Calculated properties

PBEsol run on rhombohedral Sc4HfN4 in R-3m finished: volume = 12.7 Å³ per atom